| formula | space group | case | functional | peak drift velocity vp of electrons [10⁷ cm/s] | field required for 90% of maximum electron velocity [kV/cm] | electric field at peak electron drift velocity [kV/cm] | electron velocity roll-off from the peak field Ep to 2E_p [%] | electron drift velocity under an applied field of 100 kV/cm [10⁷ cm/s] | average energy per electron in an electric field of 100 kV/cm [eV] |
|---|---|---|---|---|---|---|---|---|---|
| cubic Cd7MgTe8 | F-43m | bands: hse06, direction: fastest, kelvin: 300, field: 100, length: 50 | ensemble Monte Carlo (on r2SCAN's valleys corrected by HSE06) | 1.48 | 12 | 16 | 32 | 0.55 | 1.158 |